Compound, Space group, Functional, Remark, ΔHf [eV atom⁻¹]
Pb5S3SeTe, R3m, r²SCAN, doubtful: it includes the strain energy of another functional's geometry, -0.63